Calculated properties

1. BaSr₂P₂O₈ in R3̄m, no. 166: PBE mean electron effective mass 0.43 m_e
2. ordered Cd₀.₅Zn₀.₅S in P4̄m2, no. 115, ε_[110] = +2%, uniaxial: LDA mean electron effective mass 0.14 m_e
3. TiSiC2 in P3m1: PW91 mean electron effective mass 0.91 m_e
4. zinc tin oxide ZnSn₃O₄ in P4mm, no. 99: rev-vdW-DF2 mean electron effective mass 0.58 m_e
5. LiC in Immm, +3% biaxial strain in the (010) plane, other dimensions held: PBEsol+D3(BJ) mean electron effective mass 0.57 m_e
6. ScGa2AlO6 in R3, -1.5% biaxial strain in the (0001) plane: PBE mean electron effective mass 0.39 m_e
7. Si5GeN8 in Cc: WC mean electron effective mass 0.69 m_e
8. Sn₃S₂Se₄ in P3m1, no. 156, ε_[11̄00] = +0.75%, uniaxial: r2SCAN+D3(BJ) mean electron effective mass 0.37 m_e